DFT results

Cs₂UO₄ in #65 by r2SCAN+D4 → direction-averaged hole mass mh (harmonic mean) 2.464 m_e
C₆H₁₆O₁₄ in #2, external pressure of 4 GPa by r2SCAN+D3(BJ) → direction-averaged hole mass mh (harmonic mean) 1.852 m_e
C₈H₂₂N₂O₂₀ in #2 by rev-vdW-DF2 (remark: doubtful) → direction-averaged hole mass mh (harmonic mean) 8.653 m_e
Mg₂ZrPbO₆ in #146, (0001) plane strained biaxially by +3%, remaining dimensions unchanged by DFT (r2SCAN) (remark: doubtful) → direction-averaged hole mass mh (harmonic mean) 2.362 m_e
CuAg₃Zn₂Si₂S₈ in #1, uniaxially strained by -1% along [010] by DFT (PBEsol) → direction-averaged hole mass mh (harmonic mean) 0.684 m_e, ΔE vs. the undeformed cell 0.441 meV per atom, axial stress under uniaxial loading (tensile positive) -0.669 GPa
ordered SrSe₀.₂₅Te₀.₇₅ in #65, uniaxially strained by +2.4% along [100], zero transverse strain by DFT (PBEsol) → direction-averaged hole mass mh (harmonic mean) 0.360 m_e, ΔE vs. the undeformed cell 3.893 meV per atom, axial stress under uniaxial loading (tensile positive) 1.492 GPa
InGaO₃ in #169, uniaxially strained by -3% along [0001], zero transverse strain by DFT (PBEsol) (remark: doubtful) → direction-averaged hole mass mh (harmonic mean) 5.732 m_e
CBrN in R3m by r2SCAN+D3(BJ) → direction-averaged hole mass mh (harmonic mean) 1.658 m_e
LaGaN₂ in #152, uniaxially strained by -3.6% along [0001], zero transverse strain by DFT (r2SCAN) → direction-averaged hole mass mh (harmonic mean) 1.360 m_e, ΔE vs. the undeformed cell 14.73 meV per atom, axial stress under uniaxial loading (tensile positive) -8.653 GPa
t-HfO₂, uniaxially strained by +1.6% along [110], zero transverse strain by DFT (PBEsol) (remark: doubtful) → direction-averaged hole mass mh (harmonic mean) 1.531 m_e
ordered K₂Na₀.₅Li₀.₅BP₂ in #8, external pressure of 2 GPa by DFT (PBEsol) → direction-averaged hole mass mh (harmonic mean) 1.008 m_e, median ħω of optical transitions 4.034 eV
ZnN₆ in #5, external pressure of 6 GPa by vdW-DF2 (remark: doubtful) → direction-averaged hole mass mh (harmonic mean) 1.500 m_e
MgCdZnSe3 in P63mc, at 6 GPa by DFT (PBEsol) → direction-averaged hole mass mh (harmonic mean) 0.348 m_e, Voigt–Reuss–Hill shear modulus 12.12 GPa, Hill-averaged Young's modulus 34.59 GPa, elastic stiffness c11 94.84 GPa, elastic stiffness c12 72.91 GPa
R-Nb₂O₅, +1.5% equibiaxial strain in (100) by hybrid DFT (HSE06) (remark: doubtful) → direction-averaged hole mass mh (harmonic mean) 1.915 m_e
ordered CaS₀.₈Se₀.₂ in #12, shear strain of +0.75% between the [001] and [010] directions by DFT (PBEsol) → direction-averaged hole mass mh (harmonic mean) 0.491 m_e, ΔE vs. the undeformed cell 0.193 meV per atom, shearing stress (τ) 0.360 GPa
C₇H₇NO₃Te in #2 by rVV10 → direction-averaged hole mass mh (harmonic mean) 2.177 m_e, Voigt–Reuss–Hill shear modulus 4.39 GPa, Hill-averaged Young's modulus 12.06 GPa, ν_VRH 0.374